| Crystal | Symmetry | System | Functional | Result |
|---|---|---|---|---|
| RuCo2NiAl2 | P3m1 | at 7.5 GPa | r²SCAN+SOC | magnetic moment 0.40 μB/atom |
| As2FeU | P4/nmm | - | MS-B86bl | calculated band gap 0.00 eV |
| Gd2Ni8SnGe | Immm | - | GGA-PBEsol | density 9.471 g/cm³; mean distance to the nearest neighbour 2.473 Å; lattice constant a 4.976 Å; lattice constant b 8.065 Å; lattice constant c 8.523 Å; mean distance from the Sn site to its 8 nearest neighbours 2.538 Å |
| CdHgS4Zn2 | Aem2 | - | N12 | electron effective mass 0.15 m_e |
| BeCAs2 | I-42d | - | BEEF-vdW | volume 15.8 Å³/atom |
| C2N4O4S3 | C2/c | pressurized to 4.5 GPa | HSE06+D3 | calculated smallest direct gap 2.414 eV; hole mass (harmonic mean over directions) 1.870 m_e |
| Al5As3PSb | Imm2 | at the lattice parameters of Ga5PAs3Sb | PET-OMAD-S (machine-learned potential) | bulk modulus 70 GPa |
| Cd4SSe2Te | P4/mmm | at 4.5 GPa | r²SCAN | change in volume -5.770 % |